Simulation summary

* 1T-HfSe2 in P-3m1, Hf 4f7/2 core level: DFT-HSE06 electron binding energy with the valence band edge E_v taken as zero 15.57 eV
* rock-salt SnTe in Fm-3m, holes: r2SCAN + SOC (remark: The undoped crystal's own electrons and holes change the coefficient by 10 μV/K or more up to 10¹⁸ per cm³ at 300 K, up to 10¹⁹ at 600 K and up to 10²⁰ at 900 K, and the second set's often at heavier doping and lower temperature too. Those values hang on the gap, and on giving electrons and holes the same relaxation time. r2SCAN usually makes a gap too narrow. HSE06 gives these bands a gap of 0.06 eV) Seebeck coefficient S at T = 900 K and doping concentration 1e+18 cm⁻³ 63 uV/K, Seebeck coefficient S at T = 900 K and doping concentration 1e+19 cm⁻³ 103 uV/K, Seebeck coefficient S at T = 900 K and doping concentration 1e+20 cm⁻³ 197 uV/K, Seebeck coefficient S at T = 900 K and doping concentration 1e+21 cm⁻³ 91 uV/K
* BaZnBe2(BO3)2F2 in P-3: DFT-r2SCAN vibrational free energy F_vib at T = 50 K 96 meV per atom, vibrational free energy F_vib at T = 100 K 95 meV per atom, vibrational free energy F_vib at T = 200 K 88 meV per atom, vibrational free energy F_vib at T = 298 K 75 meV per atom, vibrational free energy F_vib at T = 600 K 5 meV per atom, vibrational free energy F_vib at T = 1000 K -138 meV per atom
* SrPd2In5 in Immm: DFT-r2SCAN λ_e-ph 0.31, partial λ of the lowest three phonon branches relative to λ_tot 24 %, superconducting critical temperature T_c 0.00 K, anisotropic T_c 0.00 K, electronic heat capacity coefficient renormalised by electron-phonon coupling 7.0 mJ/(K² mol of formula units), density of states at the Fermi level for both spins 0.28 per eV per atom